Compound & System & Method & Remark & Result \\
\hline
(110)-twinned MnP-type NiSi with Ni replaced by Mg at the twin boundary & 1.47 solute atoms per nm² & LAK + Landauer transport & the same calculation in r2SCAN missed its lab check on pure metals' clean boundaries; may not be converged & excess specific resistance relative to the clean boundary 0.040 fΩ m²; areal resistance 1.23 fΩ m²; mean probability of electron backscattering at the interface 42.4 %; Landauer conductance per unit area 0.3452 ×10¹⁵ S/m² \\
interstitial O at the asymmetric 33.6° grain boundary (-2 -13 5)/(-3 -3 2) (Σ33) in bcc Mo & site ranked 8 of 90 from the most stable by a learned potential, 0.72 solute atoms per nm² & PBEsol + Landauer transport & the same calculation in r2SCAN missed its lab check on pure metals' clean boundaries & excess specific resistance relative to the clean boundary 0.046 fΩ m²; areal resistance 0.859 fΩ m²; R̄ (incident from (-2 -13 5) grain) 52.3 %; R̄ (incident from (-3 -3 2) grain) 51.5 %; Landauer conductance per unit area 0.6039 ×10¹⁵ S/m² \\
Ta substituting for Al at the Σ3 (112)[1-10] symmetric tilt grain boundary in CsCl-type NiAl & 1.24 solute atoms per nm² & PBEsol + Landauer transport & the same calculation in r2SCAN missed its lab check on pure metals' clean boundaries; may not be converged & excess specific resistance relative to the clean boundary 0.194 fΩ m²; areal resistance 0.475 fΩ m²; mean probability of electron backscattering at the interface 33.3 %; Landauer conductance per unit area 0.7009 ×10¹⁵ S/m² \\
Ta in fcc Rh (at the Σ5 (001) twist GB) & substituting for Rh, 2.77 solute atoms per nm² & LAK + Landauer transport & the same calculation in r2SCAN missed its lab check on pure metals' clean boundaries; the solute changed the boundary's structure; may not be converged & excess specific resistance relative to the clean boundary 0.112 fΩ m²; areal resistance 0.487 fΩ m²; mean probability of electron backscattering at the interface 53.9 %; Landauer conductance per unit area 1.106 ×10¹⁵ S/m² \\
Zn at the grain boundary of a Σ3 (112)[1-10] symmetric tilt bicrystal of fcc Cu & substituting for Cu, 1.6 solute atoms per nm² & r²SCAN + Landauer transport & this method missed its lab check on pure metals' clean boundaries; may not be converged & excess specific resistance relative to the clean boundary 0.005 fΩ m²; areal resistance 0.110 fΩ m²; mean probability of electron backscattering at the interface 11.1 %; Landauer conductance per unit area 1.002 ×10¹⁵ S/m² \\
Ni substituting for Al at the Σ3 (112)[1-10] symmetric tilt grain boundary in CsCl-type RuAl & 4.59 solute atoms per nm² & r²SCAN + Landauer transport & this method missed its lab check on pure metals' clean boundaries; a lower, rearranged form isn't counted; the solute changed the boundary's structure; may not be converged & excess specific resistance relative to the clean boundary 0.645 fΩ m²; areal resistance 1.30 fΩ m²; mean probability of electron backscattering at the interface 64.0 %; Landauer conductance per unit area 0.4922 ×10¹⁵ S/m² \\
interstitial C at the Σ9 (221)[1-10] symmetric tilt grain boundary in fluorite CoSi2 & 2.36 solute atoms per nm² & r²SCAN + Landauer transport & this method missed its lab check on pure metals' clean boundaries; may not be converged & excess specific resistance relative to the clean boundary -0.37 fΩ m²; areal resistance 1.62 fΩ m²; mean probability of electron backscattering at the interface 56.8 %; Landauer conductance per unit area 0.3511 ×10¹⁵ S/m² \\
F segregated to the Σ7 (21-30)[0001] symmetric tilt GB in hexagonal close-packed Ru & substituting for Ru, 1.64 solute atoms per nm² & LAK + Landauer transport & the same calculation in r2SCAN missed its lab check on pure metals' clean boundaries & excess specific resistance relative to the clean boundary 0.084 fΩ m²; areal resistance 0.664 fΩ m²; mean probability of electron backscattering at the interface 49.4 %; Landauer conductance per unit area 0.7439 ×10¹⁵ S/m² \\